Formula & Space group & System & Theory & Remark & Workfunction [eV] & observed \\
\hline
In3BiTe4 & I4/mmm & (100) surface, 9.4 Å film & HSE06 & - & 4.37 & - \\
orthorhombic La$_{3}$Mn$_{2}$N$_{5}$ (lanthanum manganese nitride) & Immm & (100)-oriented surface, d$_{slab}$ = 5.4 Å & PBEsol & not the ground state; doubtful: the cell's symmetry or starting geometry may have kept it from a lower structure & 3.38 & - \\
rhombohedral Ni$_{3}$Si$_{4}$ (nickel silicide) & R-3m & (10-11)-oriented surface, d$_{slab}$ = 9.3 Å & HSE06 & - & 4.99 & - \\
orthorhombic ordered Mg$_{0.5}$Zn$_{0.5}$O & Pmmn & (100)-oriented surface, d$_{slab}$ = 4.5 Å & LDA & - & 4.29 & - \\
triclinic V$_{2}$Se$_{3}$ (vanadium selenide) & P-1 & (110)-oriented surface, d$_{slab}$ = 8.0 Å & PBEsol & not the ground state & 4.76 & - \\
intermetallic Ta$_{5}$Ru & - & (010) film, around 14 Å thick, {110} surface in the parent cubic setting, substitutional Nb on the outermost Ta sites & r2SCAN & - & 4.57 & - \\
cubic LiBa$_{2}$RuO$_{6}$ (lithium barium ruthenium oxide) & Fm-3m & (110)-oriented surface, d$_{slab}$ = 5.6 Å & optB88-vdW & - & 4.58 & - \\
Ti2Au3 & P4/nmm & (100) surface, 10.1 Å film & r2SCAN & doubtful & 4.09 & - \\
hexagonal Sc$_{3}$Ru$_{3}$BP$_{2}$ & P-62m & (10-10)-oriented surface, d$_{slab}$ = 5.6 Å & r2SCAN+SOC & - & 3.59 & - \\
CrB-type HfAl & Cmcm & (110) surface, 9.3 Å film & PBEsol & - & 3.23 & - \\
Ni3N & P6322 & (11-20) surface, 11.4 Å film & PBEsol & - & 4.64 & - \\
orthorhombic intermetallic MgNiIn & Pnma & (010)-oriented surface, d$_{slab}$ = 4.3 Å & PBEsol & doubtful & 3.83 & - \\
orthorhombic NbFeP (niobium iron phosphide) & Pnma & (010)-oriented surface, d$_{slab}$ = 5.3 Å & LDA & doubtful & 4.41 & - \\
cubic intermetallic ScPdNiGa & F-43m & (110)-oriented surface, d$_{slab}$ = 6.5 Å & PBEsol & - & 4.11 & - \\
Zr3NbN4 & R-3m & (11-20) surface, 8.0 Å film & r2SCAN+rVV10 & - & 3.18 & - \\
hexagonal intermetallic Cu$_{3}$Sn & P6$_{3}$/mmc & (0001)-oriented surface, d$_{slab}$ = 8.5 Å & WC & doubtful & 4.59 & - \\
orthorhombic Rb$_{2}$PtTe$_{2}$ (rubidium platinum telluride) & Immm & (100)-oriented surface, d$_{slab}$ = 6.0 Å & PBEsol & - & 3.42 & - \\
orthorhombic intermetallic Y$_{2}$RhNiAl & Imm2 & (100)-oriented surface, d$_{slab}$ = 4.1 Å & LDA & - & 2.87 & - \\
orthorhombic intermetallic V$_{3}$WRu$_{2}$ & Cmmm & (010)-oriented surface, d$_{slab}$ = 19.1 Å & HSE06 & - & 4.85 & - \\
intermetallic CaNiIn$_{2}$ & - & (001) film, film thickness ~8 Å & PBEsol & - & 3.91 & - \\
Sb$_{2}$Te$_{3}$ & - & Pb replacing Sb in a sheet, 12.5% Pb doping & PBEsol & doubtful & 5.02 & - \\
tetragonal intermetallic Hf$_{3}$In$_{4}$ & P4/mbm & (110)-oriented surface, d$_{slab}$ = 14.3 Å & HSE12 & - & 4.08 & - \\
monoclinic RuSnSe (ruthenium tin selenide) & P2$_{1}$/c & (010)-oriented surface, d$_{slab}$ = 9.4 Å & PBEsol & - & 4.50 & - \\
orthorhombic PtSi & - & (001)-oriented surface, d$_{slab}$ = 8.9 Å & r2SCAN & - & 4.93 & PtSi (Pnma): work function 5.4 eV (approximate mid-value of reported values) \\
hexagonal intermetallic YNiIn & P-62m & (10-10)-oriented surface, d$_{slab}$ = 19.1 Å & WC & - & 2.82 & - \\
MnAsSe4 & - & neutral Mn vacancy in a sheet, 36-atom cell & r2SCAN+rVV10 & - & 5.75 & - \\
hexagonal intermetallic Ru$_{2}$Co & P-6m2 & (11-20)-oriented surface, d$_{slab}$ = 4.0 Å & r2SCAN+rVV10 & - & 4.37 & - \\
rhombohedral Mn$_{2}$AuC (manganese gold carbide) & R-3m & (11-20)-oriented surface, d$_{slab}$ = 5.8 Å & WC & - & 4.05 & - \\
rhombohedral intermetallic V$_{7}$Co$_{6}$ & R-3m & (10-11)-oriented surface, d$_{slab}$ = 8.0 Å & vdW-DF2 & - & 4.74 & - \\
orthorhombic Y$_{3}$AlN (yttrium aluminum nitride) & Cmcm & (110)-oriented surface, d$_{slab}$ = 6.8 Å & PBEsol & - & 2.54 & - \\
orthorhombic intermetallic Pd$_{3}$Au$_{3}$Cu$_{2}$ & Immm & (100)-oriented surface, d$_{slab}$ = 9.8 Å & HSE06 & - & 5.03 & - \\
tetragonal intermetallic TiTa$_{4}$Nb$_{5}$ & P4/mmm & (101)-oriented surface, d$_{slab}$ = 9.6 Å & rev-vdW-DF2 & - & 3.92 & - \\